SnZnO2 (space group P-1), (001) surface, 4.4 Å thick film by DFT (r2SCAN) (remark: doubtful: it includes the strain energy of another functional's geometry) -> surface formation energy 0.32 J/m²
Cs2TeCl4Br2 (space group I4/mmm), (100) surface, 7.5 Å thick film by r2SCAN+SOC (remark: doubtful: it includes the strain energy of another functional's geometry) -> surface formation energy 0.10 J/m²
MgRhPdZn (space group F-43m), (110) surface, 6.4 Å film by HISS+SOC (remark: doubtful: it includes the strain energy of another functional's geometry) -> surface formation energy 1.56 J/m²
GaAl4N2P3 (space group I-4m2), (100) surface, 7.2 Å thick film by DFT-PBEsol -> surface formation energy 0.91 J/m²
ordered Sr0.25Ca0.75Cu (space group P3m1), (11-20) surface, 4.2 Å thick film by hybrid DFT (HSE06) (remark: doubtful: it includes the strain energy of another functional's geometry) -> surface formation energy 0.67 J/m²
Ir3CuZn4 (space group I4/mmm), (100) surface, 10.5 Å thick film by r2SCAN+SOC (remark: doubtful: it includes the strain energy of another functional's geometry) -> surface formation energy 1.80 J/m²
Nb5W4Mo (space group P4/mmm), (101) surface, 12.6 Å film by DFT (r2SCAN) -> surface formation energy 3.35 J/m²
MgSc6Cu5 (space group Cmmm), (010) surface, 20.8 Å thick film by BEEF-vdW (remark: doubtful: it includes the strain energy of another functional's geometry) -> surface formation energy 1.26 J/m²
O3-NaTiS2 (space group R-3m), (11-20) surface, 10.4 Å thick film by SevenNet-l3i5 (machine-learned potential) -> surface formation energy 0.47 J/m²
Ir3Ni (space group P4/mmm), (110) surface, 5.7 Å thick film by DFT-PBEsol -> surface formation energy 3.18 J/m²
Fe2HfF8 (space group I-42m), (110) surface, 7.0 Å thick film by PET-OMat-S (machine-learned potential) -> surface formation energy 0.57 J/m²
W3RuIr2 (space group P4/mmm), (101) surface, 5.4 Å thick film by r2SCAN+SOC -> surface formation energy 3.09 J/m²
Au3In5Sb (space group Imm2), (010) surface, 20.9 Å thick film by DFT (r2SCAN) -> surface formation energy 0.64 J/m²
Ta4Rh (space group I4/m), (110) surface, 5.0 Å thick film by MACE-MPA-0 (machine-learned potential) -> surface formation energy 2.82 J/m²
CrRh2 (space group P63/mmc), (10-10) surface, 9.2 Å thick film by DFT (r2SCAN) (remark: doubtful) -> surface formation energy 2.12 J/m²
Ag2AlTe3 (space group Cc), (010) surface, 6.6 Å thick film by HISS (remark: doubtful: it includes the strain energy of another functional's geometry) -> surface formation energy 0.40 J/m²